Relaxed structures from a DFT study of the (44-81) twin boundary in WC-type TaN

They can include metastable forms and reference structures, such as a clean host or a free molecule. Learned potentials proposed many of the starting structures, and made any amorphous part.

One form of the boundary (64 N and 64 Ta atoms), relaxed in r2SCAN:
128
Lattice="5.0862 0 0 2.5431 11.632 0 0 0 24.2841" pbc="T T T"
N 4.813 8.058 0.166
Ta 6.509 6.637 0.326
N 4.823 5.214 0.454
Ta 1.439 3.779 0.582
N 4.837 2.364 0.731
Ta 1.464 0.906 0.917
N 7.389 11.084 1.16
Ta 3.978 9.681 1.451
N 2.26 8.269 1.662
Ta 3.968 6.834 1.827
N 2.271 5.393 1.923
Ta 3.984 3.961 2.042
N 2.297 2.529 2.153
Ta 4.006 1.085 2.327
N 4.896 11.335 2.481
Ta 6.482 9.88 2.912
N 4.808 8.376 3.105
Ta 6.479 7.044 3.35
N 4.802 5.58 3.447
Ta 1.447 4.115 3.517
N 4.854 2.724 3.613
Ta 1.474 1.171 3.764
N 7.423 11.493 3.902
N 2.169 8.702 4.616
N 2.312 5.694 4.684
N 2.384 2.717 4.795
Ta 3.838 7.231 4.884
Ta 3.919 4.228 4.989
Ta 3.934 1.297 5.105
Ta 3.346 10.356 5.342
N 4.987 11.424 5.396
Ta 1.177 2.735 6.401
Ta 6.27 5.648 6.491
N 2.761 4.229 6.724
Ta 6.23 8.522 6.727
N 2.745 7.136 6.812
N 2.661 10.054 7.184
Ta 6.188 11.521 7.356
N 5.322 1.315 7.673
Ta 3.674 2.68 7.802
N 5.376 4.13 7.91
Ta 3.658 5.562 7.998
N 5.366 6.985 8.104
Ta 3.63 8.423 8.256
N 5.287 9.805 8.449
Ta 3.616 11.295 8.74
N 2.802 1.079 9.006
Ta 1.109 2.511 9.237
N 2.81 3.959 9.405
Ta 6.204 5.375 9.51
N 2.808 6.804 9.634
Ta 6.18 8.229 9.766
N 2.791 9.643 9.964
Ta 6.176 11.086 10.195
N 0.252 0.892 10.445
Ta 3.654 2.325 10.673
N 5.352 3.771 10.843
Ta 3.659 5.187 10.985
N 5.348 6.616 11.109
Ta 3.644 8.042 11.251
N 5.333 9.453 11.421
Ta 3.637 10.905 11.626
N 2.795 0.713 11.859
Ta 1.11 2.138 12.12
N 2.817 3.574 12.308
Ta 1.12 4.995 12.468
N 2.806 6.418 12.596
Ta 6.191 7.853 12.724
N 2.792 9.268 12.873
Ta 6.166 10.726 13.059
N 0.24 0.548 13.302
Ta 3.651 1.951 13.593
N 5.369 3.363 13.804
Ta 3.661 4.798 13.969
N 5.358 6.239 14.065
Ta 3.645 7.671 14.185
N 5.332 9.103 14.295
Ta 3.624 10.547 14.469
N 2.733 0.297 14.623
Ta 1.148 1.752 15.054
N 2.821 3.256 15.247
Ta 1.15 4.588 15.492
N 2.828 6.052 15.589
Ta 6.182 7.517 15.659
N 2.775 8.908 15.755
Ta 6.155 10.461 15.906
N 0.206 0.139 16.044
N 5.46 2.93 16.758
N 5.317 5.938 16.826
N 5.245 8.915 16.937
Ta 3.791 4.401 17.026
Ta 3.71 7.404 17.131
Ta 3.695 10.335 17.247
N 2.642 0.208 17.538
Ta 4.283 1.276 17.484
Ta 6.452 8.897 18.543
Ta 1.359 5.984 18.633
Ta 1.4 3.11 18.869
N 4.868 7.403 18.866
N 4.884 4.496 18.954
N 4.968 1.578 19.326
Ta 1.441 0.111 19.498
N 2.307 10.317 19.816
Ta 3.955 8.952 19.944
Ta 3.971 6.07 20.14
N 2.253 7.502 20.052
N 2.264 4.647 20.246
Ta 3.999 3.209 20.398
N 2.342 1.827 20.591
Ta 4.014 0.337 20.882
N 4.827 10.553 21.148
Ta 6.52 9.121 21.379
N 4.819 7.673 21.547
Ta 1.425 6.257 21.652
N 4.821 4.828 21.776
Ta 1.449 3.403 21.909
N 4.839 1.989 22.107
Ta 1.453 0.546 22.337
N 7.377 10.74 22.587
Ta 3.975 9.307 22.815
N 2.277 7.861 22.985
Ta 3.97 6.445 23.127
N 2.282 5.016 23.251
Ta 3.985 3.59 23.393
N 2.296 2.179 23.563
Ta 3.992 0.727 23.768
N 4.834 10.919 24.001
Ta 6.52 9.494 24.262

One form of the boundary (64 N and 64 Ta atoms), relaxed in r2SCAN:
128
Lattice="5.0862 0 0 2.5431 11.632 0 0 0 24.2571" pbc="T T T"
Ta 6.515 9.501 0.009
N 4.81 8.072 0.187
Ta 6.504 6.647 0.337
N 4.813 5.224 0.46
Ta 1.422 3.79 0.583
N 4.818 2.373 0.735
Ta 1.442 0.912 0.919
N 7.376 11.085 1.194
Ta 3.981 9.689 1.475
N 2.264 8.285 1.69
Ta 3.967 6.841 1.838
N 2.261 5.403 1.929
Ta 3.965 3.97 2.044
N 2.271 2.543 2.146
Ta 3.977 1.089 2.327
N 4.872 11.341 2.525
Ta 6.476 9.899 2.999
N 4.824 8.389 3.132
Ta 6.494 7.048 3.365
Ta 1.425 4.123 3.524
N 4.791 5.581 3.453
N 4.809 2.713 3.614
Ta 1.417 1.227 3.715
N 7.445 11.523 3.92
N 2.309 8.674 4.612
N 2.31 5.679 4.684
N 2.361 2.721 4.777
Ta 3.858 7.188 4.876
Ta 3.903 4.203 4.992
Ta 3.864 1.25 5.095
Ta 3.57 10.312 5.35
N 5.491 10.46 5.669
Ta 1.17 2.688 6.402
Ta 6.285 5.653 6.497
Ta 6.252 8.624 6.649
N 2.746 4.206 6.724
N 2.763 7.139 6.789
N 2.756 10.064 7.155
Ta 6.216 11.482 7.401
N 5.301 1.318 7.713
Ta 3.666 2.664 7.811
N 5.376 4.111 7.907
Ta 3.666 5.556 7.983
N 5.375 6.989 8.076
Ta 3.652 8.414 8.248
N 5.322 9.808 8.504
Ta 3.659 11.292 8.737
N 2.811 1.075 9.025
Ta 1.112 2.503 9.244
N 2.817 3.948 9.405
Ta 6.212 5.368 9.5
N 2.82 6.797 9.621
Ta 6.2 8.221 9.75
N 2.815 9.638 9.966
Ta 6.201 11.079 10.21
N 0.266 0.891 10.466
Ta 3.66 2.319 10.682
N 5.357 3.761 10.847
Ta 3.667 5.178 10.98
N 5.359 6.605 11.099
Ta 3.662 8.035 11.239
N 5.352 9.444 11.42
Ta 3.655 10.9 11.628
N 2.809 0.716 11.877
Ta 1.114 2.131 12.138
N 2.82 3.56 12.316
Ta 1.125 4.985 12.465
N 2.816 6.408 12.589
Ta 6.208 7.842 12.712
N 2.812 9.259 12.863
Ta 6.187 10.72 13.047
N 0.253 0.547 13.323
Ta 3.649 1.943 13.603
N 5.365 3.347 13.819
Ta 3.662 4.791 13.967
N 5.368 6.229 14.058
Ta 3.665 7.662 14.172
N 5.358 9.089 14.275
Ta 3.653 10.543 14.456
N 2.757 0.291 14.654
Ta 1.154 1.733 15.128
N 2.805 3.243 15.261
Ta 1.135 4.584 15.494
N 2.838 6.051 15.582
Ta 6.205 7.509 15.653
N 2.82 8.919 15.743
Ta 6.212 10.405 15.843
N 0.185 0.109 16.048
N 5.32 2.958 16.741
N 5.319 5.953 16.812
N 5.269 8.911 16.906
Ta 3.771 4.444 17.005
Ta 3.726 7.429 17.12
Ta 3.765 10.382 17.223
Ta 4.06 1.32 17.479
N 2.138 1.172 17.798
Ta 6.459 8.944 18.531
Ta 1.344 5.979 18.626
Ta 1.378 3.009 18.778
N 4.866 4.493 18.918
N 4.884 7.426 18.853
N 4.874 1.568 19.284
Ta 1.413 0.15 19.53
N 2.329 10.314 19.842
Ta 3.963 8.968 19.94
N 2.253 7.521 20.036
Ta 3.963 6.076 20.112
N 2.254 4.643 20.204
Ta 3.978 3.218 20.377
N 2.307 1.824 20.633
Ta 3.97 0.34 20.866
N 4.818 10.557 21.153
Ta 6.517 9.129 21.372
N 4.812 7.684 21.533
Ta 1.417 6.264 21.628
N 4.809 4.835 21.75
Ta 1.43 3.411 21.879
N 4.814 1.994 22.094
Ta 1.428 0.553 22.339
N 7.364 10.741 22.594
Ta 3.969 9.313 22.811
N 2.272 7.871 22.975
Ta 3.962 6.454 23.108
N 2.27 5.027 23.228
Ta 3.967 3.597 23.367
N 2.277 2.188 23.549
Ta 3.975 0.732 23.756
N 4.82 10.916 24.006

One form of the boundary (64 N and 64 Ta atoms), relaxed in r2SCAN:
128
Lattice="5.0862 0 0 2.5431 11.632 0 0 0 24.257" pbc="T T T"
N 4.82 9.444 0.199
Ta 6.511 8.035 0.38
N 4.813 6.605 0.52
Ta 1.419 5.178 0.639
N 4.815 3.761 0.772
Ta 1.426 2.319 0.937
N 4.821 0.891 1.153
Ta 3.971 11.079 1.409
N 2.271 9.638 1.653
Ta 3.973 8.221 1.868
N 2.266 6.797 1.997
Ta 3.96 5.368 2.119
N 2.269 3.948 2.214
Ta 3.974 2.503 2.375
N 2.275 1.075 2.594
Ta 6.513 11.292 2.882
N 4.85 9.808 3.115
Ta 6.521 8.414 3.371
N 4.797 6.989 3.543
Ta 1.42 5.556 3.635
N 4.797 4.111 3.712
Ta 1.42 2.664 3.808
N 4.872 1.318 3.906
Ta 3.956 11.482 4.218
N 2.331 10.064 4.464
N 2.323 7.139 4.83
N 2.341 4.206 4.895
Ta 3.921 8.624 4.969
Ta 3.887 5.653 5.122
Ta 3.916 2.688 5.217
N 4.681 10.46 5.95
Ta 6.602 10.312 6.269
Ta 1.222 1.25 6.524
Ta 1.183 4.203 6.627
Ta 6.314 7.188 6.743
N 2.726 2.721 6.841
N 2.776 5.679 6.935
N 2.777 8.674 7.007
N 2.728 11.523 7.699
Ta 3.669 1.227 7.904
N 5.364 2.713 8.005
Ta 3.662 4.123 8.095
N 5.381 5.581 8.165
Ta 3.678 7.048 8.253
N 5.348 8.389 8.487
Ta 3.697 9.899 8.62
N 5.3 11.341 9.093
Ta 1.11 1.089 9.292
N 2.815 2.543 9.473
Ta 1.122 3.97 9.575
N 2.825 5.403 9.69
Ta 6.205 6.841 9.781
N 2.822 8.285 9.929
Ta 6.192 9.689 10.144
N 2.796 11.085 10.425
Ta 3.644 0.912 10.7
N 5.355 2.373 10.884
Ta 3.664 3.79 11.035
N 5.359 5.224 11.158
Ta 3.668 6.647 11.282
N 5.363 8.072 11.431
Ta 3.657 9.501 11.61
N 5.352 10.916 11.87
Ta 1.112 0.732 12.12
N 2.809 2.188 12.327
Ta 1.119 3.597 12.508
N 2.816 5.027 12.648
Ta 6.21 6.454 12.768
N 2.814 7.871 12.901
Ta 6.203 9.313 13.065
N 2.809 10.741 13.282
Ta 3.658 0.553 13.537
N 5.358 1.994 13.782
Ta 3.657 3.411 13.997
N 5.363 4.835 14.126
Ta 3.669 6.264 14.248
N 5.36 7.684 14.343
Ta 3.655 9.129 14.504
N 5.355 10.557 14.723
Ta 1.116 0.34 15.01
N 2.779 1.824 15.243
Ta 1.109 3.218 15.499
N 2.832 4.643 15.672
Ta 6.209 6.076 15.764
N 2.833 7.521 15.84
Ta 6.209 8.968 15.936
N 2.758 10.314 16.034
Ta 3.673 0.15 16.346
N 5.299 1.568 16.592
N 5.306 4.493 16.958
N 5.289 7.426 17.023
Ta 3.709 3.009 17.098
Ta 3.742 5.979 17.25
Ta 3.713 8.944 17.345
N 2.948 1.172 18.078
Ta 1.027 1.32 18.397
Ta 6.407 10.382 18.652
Ta 6.446 7.429 18.756
Ta 1.315 4.444 18.871
N 4.904 8.911 18.97
N 4.852 2.958 19.135
N 4.853 5.953 19.064
N 4.901 0.109 19.827
Ta 3.96 10.405 20.033
N 2.266 8.919 20.133
Ta 3.968 7.509 20.223
N 2.248 6.051 20.294
Ta 3.951 4.584 20.382
N 2.281 3.243 20.615
Ta 3.932 1.734 20.748
N 2.329 0.291 21.222
Ta 6.52 10.543 21.42
N 4.814 9.089 21.601
Ta 6.508 7.662 21.704
N 4.804 6.229 21.818
Ta 1.424 4.791 21.909
N 4.807 3.347 22.057
Ta 1.438 1.943 22.273
N 4.833 0.547 22.553
Ta 3.985 10.72 22.828
N 2.274 9.259 23.013
Ta 3.965 7.842 23.164
N 2.27 6.408 23.287
Ta 3.961 4.985 23.411
N 2.267 3.56 23.56
Ta 3.972 2.131 23.738
N 2.277 0.716 23.999
Ta 6.518 10.9 24.248

One form of the boundary (68 N and 68 Ta atoms), relaxed in r2SCAN:
136
Lattice="5.0862 0 0 2.5431 11.632 0 0 0 25.7137" pbc="T T T"
Ta 2.659 5.067 0.123
N 0.971 3.623 0.294
Ta 2.671 2.196 0.469
N 0.983 0.767 0.685
Ta 5.213 10.991 0.908
N 3.511 9.581 1.098
Ta 5.202 8.141 1.271
N 3.504 6.705 1.413
Ta 5.199 5.254 1.552
N 3.509 3.807 1.731
Ta 5.23 2.382 1.934
N 3.535 0.948 2.169
Ta 2.682 11.174 2.4
N 6.048 9.769 2.575
Ta 2.656 8.314 2.729
N 6.037 6.896 2.835
Ta 2.653 5.437 2.982
N 0.966 4.004 3.172
Ta 2.701 2.588 3.384
N 1.052 1.175 3.61
Ta 5.219 11.37 3.927
N 3.489 9.905 4.086
Ta 5.204 8.476 4.224
N 3.474 7.041 4.314
Ta 5.146 5.616 4.416
N 3.536 4.221 4.488
Ta 5.214 2.814 4.793
N 3.729 1.36 4.915
N 6.103 10.014 5.373
N 6.135 7.096 5.512
Ta 2.584 11.413 5.534
Ta 2.603 8.525 5.721
Ta 2.526 5.507 5.84
N 1.835 0.176 6.145
N 1.653 3.188 6.636
Ta 3.09 1.726 6.786
Ta 5.053 4.237 7.054
Ta 4.998 7.172 7.189
Ta 5.035 10.16 7.337
N 6.592 8.644 7.511
N 4.218 0.048 7.572
N 4.095 2.851 8.285
Ta 2.439 4.193 8.404
N 4.128 5.669 8.548
Ta 2.426 7.078 8.634
N 4.122 8.552 8.75
Ta 2.433 9.994 8.852
N 4.088 11.35 9.127
Ta 4.991 1.203 9.301
N 1.523 2.634 9.672
Ta 4.974 4.049 9.831
N 1.592 5.498 9.956
Ta 4.977 6.929 10.092
N 6.668 8.37 10.247
Ta 4.955 9.805 10.369
N 6.664 11.243 10.554
Ta 2.407 1.011 10.77
N 4.105 2.406 11.031
Ta 2.414 3.857 11.247
N 4.123 5.315 11.402
Ta 2.429 6.749 11.541
N 4.118 8.196 11.694
Ta 2.417 9.616 11.856
N 4.115 11.041 12.065
Ta 4.961 0.825 12.267
N 1.573 2.232 12.493
Ta 4.965 3.677 12.685
N 1.578 5.121 12.829
Ta 4.97 6.565 12.979
N 6.658 8.009 13.151
Ta 4.958 9.436 13.326
N 6.647 10.866 13.542
Ta 2.416 0.641 13.765
N 4.118 2.051 13.955
Ta 2.428 3.491 14.128
N 4.125 4.927 14.27
Ta 2.43 6.378 14.408
N 4.12 7.825 14.588
Ta 2.4 9.25 14.791
N 4.094 10.684 15.026
Ta 4.947 0.458 15.257
N 1.582 1.863 15.432
Ta 4.974 3.318 15.586
N 1.592 4.736 15.692
Ta 4.976 6.195 15.839
N 6.663 7.628 16.029
Ta 4.928 9.045 16.241
N 6.577 10.457 16.467
Ta 2.411 0.262 16.784
N 4.14 1.727 16.943
Ta 2.425 3.156 17.081
N 4.155 4.591 17.171
Ta 2.484 6.016 17.273
N 4.093 7.411 17.345
Ta 2.416 8.818 17.65
N 3.9 10.272 17.772
N 1.527 1.618 18.23
Ta 5.046 0.219 18.391
N 1.495 4.536 18.369
Ta 5.026 3.107 18.578
Ta 5.103 6.125 18.697
N 5.795 11.456 19.002
N 5.976 8.444 19.493
Ta 4.539 9.906 19.643
Ta 2.577 7.395 19.91
Ta 2.631 4.46 20.046
Ta 2.594 1.472 20.194
N 1.037 2.988 20.368
N 3.411 11.584 20.429
N 3.534 8.781 21.142
Ta 5.191 7.439 21.261
N 3.502 5.963 21.405
Ta 5.203 4.554 21.491
N 3.507 3.081 21.607
Ta 5.196 1.638 21.709
N 3.541 0.282 21.984
Ta 2.638 10.429 22.158
N 6.106 8.998 22.529
Ta 2.655 7.583 22.688
N 6.037 6.134 22.813
Ta 2.653 4.703 22.949
N 0.961 3.263 23.104
Ta 2.674 1.827 23.225
N 0.965 0.389 23.411
Ta 5.222 10.621 23.626
N 3.524 9.226 23.888
Ta 5.215 7.775 24.104
N 3.506 6.317 24.259
Ta 5.201 4.883 24.398
N 3.511 3.436 24.551
Ta 5.212 2.016 24.713
N 3.514 0.591 24.921
Ta 2.669 10.807 25.124
N 6.056 9.4 25.35
Ta 2.664 7.956 25.542
N 6.051 6.511 25.686

The cleaved cell (64 N and 64 Ta atoms, net moment 0.1 μB), relaxed in r2SCAN:
128
Lattice="5.0862 0 0 2.5431 11.632 0 0 0 37.2571" pbc="T T F"
N 3.61 5.804 6.657
N 2.718 2.545 7.092
N 3.341 9.01 7.05
N 0.533 0.738 7.499
Ta 3.691 0.921 7.5
Ta 3.807 4.17 7.593
Ta 3.82 7.315 7.802
Ta 3.693 10.522 8.137
N 5.695 10.585 8.203
Ta 1.144 2.568 8.687
N 2.605 4.207 9.148
Ta 6.139 5.632 9.198
N 2.606 7.132 9.397
Ta 6.17 8.643 9.439
N 2.734 10.048 9.838
Ta 6.221 11.489 10.035
N 5.308 1.328 10.254
Ta 3.642 2.641 10.295
N 5.302 4.102 10.491
Ta 3.603 5.516 10.594
N 5.303 6.955 10.754
Ta 3.619 8.405 10.916
N 5.316 9.802 11.136
Ta 3.642 11.29 11.348
N 2.787 1.084 11.583
Ta 1.079 2.509 11.755
N 2.778 3.925 11.934
Ta 6.159 5.348 12.101
N 2.778 6.78 12.233
Ta 6.164 8.206 12.397
N 2.788 9.637 12.594
Ta 6.178 11.079 12.819
N 0.246 0.902 13.029
Ta 3.631 2.317 13.23
N 5.324 3.747 13.407
Ta 3.624 5.164 13.569
N 5.321 6.588 13.71
Ta 3.627 8.023 13.861
N 5.323 9.438 14.031
Ta 3.628 10.901 14.225
N 2.782 0.722 14.455
Ta 1.088 2.131 14.701
N 2.787 3.554 14.884
Ta 1.091 4.975 15.056
N 2.785 6.395 15.187
Ta 6.177 7.834 15.324
N 2.783 9.255 15.469
Ta 6.161 10.72 15.643
N 0.231 0.547 15.899
Ta 3.622 1.941 16.174
N 5.338 3.344 16.392
Ta 3.629 4.785 16.554
N 5.339 6.22 16.655
Ta 3.635 7.657 16.775
N 5.331 9.088 16.875
Ta 3.625 10.543 17.051
N 2.734 0.291 17.236
Ta 1.125 1.731 17.7
N 2.774 3.242 17.84
Ta 1.106 4.579 18.082
N 2.809 6.044 18.175
Ta 6.176 7.506 18.253
N 2.795 8.917 18.34
Ta 6.186 10.407 18.438
N 0.16 0.114 18.636
N 5.29 2.946 19.33
N 5.29 5.944 19.407
N 5.24 8.913 19.503
Ta 3.746 4.433 19.596
Ta 3.698 7.427 19.716
Ta 3.74 10.387 19.82
Ta 4.037 1.302 20.097
N 2.114 1.167 20.41
Ta 6.434 8.948 21.126
Ta 1.317 5.973 21.217
Ta 1.353 3.001 21.379
N 4.857 7.422 21.444
N 4.839 4.483 21.512
N 4.853 1.566 21.897
Ta 1.392 0.147 22.136
N 2.304 10.31 22.443
Ta 3.937 8.963 22.535
N 2.228 7.514 22.623
Ta 3.939 6.067 22.701
N 2.229 4.631 22.802
Ta 3.956 3.21 22.983
N 2.286 1.815 23.251
Ta 3.945 0.338 23.477
N 4.794 10.555 23.758
Ta 6.492 9.124 23.961
N 4.789 7.674 24.118
Ta 1.396 6.25 24.206
N 4.787 4.819 24.349
Ta 1.408 3.398 24.486
N 4.795 1.984 24.716
Ta 1.407 0.548 24.957
N 7.34 10.745 25.196
Ta 3.945 9.31 25.403
N 2.251 7.861 25.547
Ta 3.94 6.437 25.681
N 2.25 5.003 25.824
Ta 3.946 3.582 25.984
N 2.255 2.173 26.185
Ta 3.952 0.729 26.386
N 4.794 10.927 26.621
Ta 6.495 9.502 26.831
N 4.782 8.057 26.999
Ta 6.495 6.624 27.142
N 4.785 5.191 27.3
Ta 1.41 3.766 27.456
N 4.789 2.347 27.624
Ta 1.424 0.911 27.833
N 7.344 11.13 28.065
Ta 3.951 9.69 28.337
N 2.267 8.257 28.464
Ta 3.965 6.816 28.645
N 2.271 5.375 28.777
Ta 3.958 3.949 28.963
N 2.245 2.509 29.127
Ta 3.962 1.113 29.284
N 4.873 11.366 29.495
Ta 6.416 9.848 29.663
N 4.932 8.417 29.768
Ta 6.393 6.978 29.988
N 4.922 5.532 30.081
Ta 1.301 4.105 30.315
N 4.917 2.664 30.41
Ta 1.264 1.219 30.6

One form of the boundary (64 N and 64 Ta atoms, net moment 1.6 μB), relaxed in r2SCAN:
128
Lattice="5.0862 0 0 2.5431 11.632 0 0 0 24.2638" pbc="T T T"
Ta 6.514 9.5 0.006
N 4.81 8.07 0.187
Ta 6.505 6.647 0.337
N 4.814 5.224 0.46
Ta 1.423 3.789 0.584
N 4.818 2.373 0.735
Ta 1.442 0.912 0.918
N 7.374 11.088 1.186
Ta 3.979 9.689 1.471
N 2.261 8.282 1.687
Ta 3.968 6.84 1.837
N 2.262 5.403 1.929
Ta 3.965 3.97 2.044
N 2.271 2.542 2.147
Ta 3.978 1.088 2.328
N 4.871 11.341 2.521
Ta 6.473 9.898 2.993
N 4.825 8.387 3.131
Ta 6.495 7.047 3.364
Ta 1.426 4.122 3.526
N 4.792 5.581 3.454
N 4.81 2.713 3.615
Ta 1.419 1.226 3.715
N 7.445 11.519 3.916
N 2.31 8.677 4.61
N 2.311 5.68 4.685
N 2.362 2.72 4.779
Ta 3.858 7.19 4.876
Ta 3.905 4.203 4.993
Ta 3.866 1.248 5.095
Ta 3.566 10.315 5.363
N 5.488 10.46 5.676
Ta 1.172 2.685 6.405
Ta 6.285 5.653 6.499
N 2.746 4.206 6.725
Ta 6.25 8.624 6.654
N 2.763 7.14 6.79
N 2.753 10.065 7.163
Ta 6.214 11.483 7.404
N 5.301 1.318 7.717
Ta 3.667 2.665 7.814
N 5.376 4.111 7.908
Ta 3.666 5.556 7.986
N 5.375 6.989 8.078
Ta 3.651 8.414 8.252
N 5.321 9.808 8.508
Ta 3.657 11.292 8.742
N 2.812 1.076 9.028
Ta 1.113 2.504 9.246
N 2.818 3.949 9.407
Ta 6.212 5.369 9.502
N 2.82 6.797 9.624
Ta 6.199 8.221 9.754
N 2.814 9.638 9.969
Ta 6.2 11.079 10.213
N 0.266 0.891 10.467
Ta 3.661 2.32 10.685
N 5.357 3.763 10.848
Ta 3.667 5.178 10.982
N 5.359 6.606 11.102
Ta 3.661 8.035 11.243
N 5.351 9.444 11.424
Ta 3.654 10.9 11.631
N 2.808 0.717 11.879
Ta 1.115 2.132 12.138
N 2.819 3.562 12.319
Ta 1.125 4.985 12.469
N 2.815 6.408 12.592
Ta 6.207 7.843 12.716
N 2.811 9.259 12.867
Ta 6.187 10.72 13.05
N 0.255 0.544 13.318
Ta 3.65 1.943 13.603
N 5.368 3.35 13.819
Ta 3.661 4.792 13.969
N 5.367 6.229 14.061
Ta 3.664 7.662 14.176
N 5.358 9.09 14.278
Ta 3.651 10.544 14.46
N 2.759 0.291 14.653
Ta 1.156 1.734 15.125
N 2.804 3.245 15.263
Ta 1.135 4.585 15.496
N 2.837 6.051 15.585
Ta 6.203 7.51 15.658
N 2.819 8.919 15.747
Ta 6.21 10.406 15.847
N 0.184 0.113 16.048
N 5.319 2.955 16.742
N 5.318 5.952 16.817
N 5.267 8.912 16.911
Ta 3.771 4.442 17.008
Ta 3.725 7.429 17.125
Ta 3.763 10.384 17.227
Ta 4.063 1.317 17.495
N 2.141 1.172 17.808
Ta 6.457 8.947 18.537
Ta 1.344 5.979 18.631
Ta 1.379 3.008 18.786
N 4.866 4.492 18.922
N 4.883 7.426 18.857
N 4.876 1.567 19.295
Ta 1.415 0.149 19.536
N 2.328 10.314 19.849
Ta 3.962 8.967 19.945
N 2.253 7.521 20.04
Ta 3.963 6.076 20.117
N 2.254 4.643 20.21
Ta 3.978 3.218 20.384
N 2.308 1.824 20.64
Ta 3.972 0.34 20.874
N 4.818 10.557 21.16
Ta 6.517 9.128 21.378
N 4.811 7.683 21.538
Ta 1.417 6.263 21.634
N 4.81 4.835 21.756
Ta 1.43 3.411 21.886
N 4.815 1.994 22.101
Ta 1.429 0.553 22.345
N 7.364 10.741 22.599
Ta 3.969 9.312 22.817
N 2.272 7.869 22.98
Ta 3.962 6.454 23.114
N 2.271 5.026 23.234
Ta 3.968 3.597 23.374
N 2.278 2.188 23.556
Ta 3.976 0.732 23.763
N 4.821 10.915 24.011

One form of the boundary (64 N and 64 Ta atoms, net moment 2.6 μB), relaxed in r2SCAN:
128
Lattice="5.0862 0 0 2.5431 11.632 0 0 0 24.2808" pbc="T T T"
N 4.814 8.059 0.166
Ta 6.513 6.636 0.326
N 4.826 5.214 0.454
Ta 1.442 3.778 0.582
N 4.841 2.362 0.731
Ta 1.467 0.905 0.915
N 7.391 11.082 1.158
Ta 3.984 9.679 1.443
N 2.26 8.27 1.662
Ta 3.973 6.832 1.826
N 2.274 5.393 1.923
Ta 3.988 3.959 2.042
N 2.3 2.526 2.154
Ta 4.01 1.083 2.324
N 4.902 11.331 2.478
Ta 6.471 9.879 2.911
N 4.815 8.378 3.1
Ta 6.483 7.04 3.348
N 4.804 5.58 3.446
Ta 1.451 4.112 3.518
N 4.858 2.72 3.612
Ta 1.478 1.167 3.762
N 7.429 11.486 3.898
N 2.175 8.703 4.609
N 2.315 5.693 4.683
N 2.388 2.711 4.795
Ta 3.841 7.23 4.883
Ta 3.922 4.225 4.988
Ta 3.941 1.291 5.103
Ta 3.354 10.351 5.35
N 5 11.405 5.388
Ta 1.178 2.734 6.399
Ta 6.271 5.648 6.491
N 2.761 4.229 6.722
Ta 6.225 8.522 6.73
N 2.744 7.137 6.809
N 2.655 10.055 7.184
Ta 6.179 11.523 7.358
N 5.32 1.317 7.673
Ta 3.673 2.682 7.801
N 5.376 4.131 7.908
Ta 3.657 5.563 7.997
N 5.363 6.986 8.103
Ta 3.628 8.424 8.255
N 5.286 9.804 8.452
Ta 3.614 11.297 8.739
N 2.802 1.081 9.009
Ta 1.107 2.513 9.235
N 2.81 3.961 9.402
Ta 6.202 5.376 9.509
N 2.806 6.805 9.632
Ta 6.178 8.229 9.766
N 2.787 9.644 9.964
Ta 6.174 11.087 10.196
N 0.249 0.894 10.444
Ta 3.653 2.327 10.67
N 5.35 3.772 10.84
Ta 3.657 5.188 10.982
N 5.345 6.616 11.108
Ta 3.642 8.043 11.249
N 5.33 9.454 11.421
Ta 3.634 10.907 11.623
N 2.793 0.718 11.86
Ta 1.107 2.14 12.116
N 2.815 3.573 12.307
Ta 1.117 4.996 12.466
N 2.803 6.418 12.595
Ta 6.187 7.854 12.723
N 2.788 9.27 12.871
Ta 6.162 10.727 13.056
N 0.239 0.55 13.299
Ta 3.645 1.953 13.583
N 5.369 3.362 13.802
Ta 3.656 4.8 13.966
N 5.355 6.239 14.063
Ta 3.642 7.673 14.182
N 5.329 9.106 14.294
Ta 3.619 10.549 14.465
N 2.727 0.301 14.618
Ta 1.158 1.753 15.052
N 2.814 3.254 15.24
Ta 1.146 4.592 15.488
N 2.825 6.052 15.586
Ta 6.178 7.52 15.658
N 2.771 8.912 15.752
Ta 6.151 10.465 15.903
N 0.2 0.146 16.038
N 5.454 2.929 16.749
N 5.314 5.939 16.823
N 5.241 8.921 16.935
Ta 3.789 4.402 17.023
Ta 3.707 7.407 17.129
Ta 3.689 10.341 17.243
N 2.63 0.227 17.528
Ta 4.275 1.281 17.491
Ta 6.451 8.898 18.54
Ta 1.359 5.984 18.631
Ta 1.404 3.11 18.871
N 4.886 4.495 18.949
N 4.868 7.403 18.862
N 4.974 1.577 19.324
Ta 1.45 0.109 19.498
N 2.31 10.315 19.813
Ta 3.956 8.95 19.942
N 2.253 7.501 20.048
Ta 3.973 6.069 20.138
N 2.266 4.646 20.243
Ta 4.001 3.208 20.395
N 2.343 1.828 20.593
Ta 4.015 0.335 20.879
N 4.827 10.551 21.15
Ta 6.522 9.119 21.375
N 4.82 7.671 21.543
Ta 1.427 6.257 21.649
N 4.823 4.827 21.773
Ta 1.452 3.403 21.906
N 4.842 1.988 22.105
Ta 1.455 0.545 22.336
N 7.38 10.738 22.585
Ta 3.977 9.305 22.81
N 2.279 7.86 22.981
Ta 3.972 6.444 23.123
N 2.284 5.016 23.248
Ta 3.988 3.589 23.39
N 2.3 2.178 23.561
Ta 3.996 0.725 23.764
N 4.836 10.914 24.001
Ta 6.522 9.492 24.256
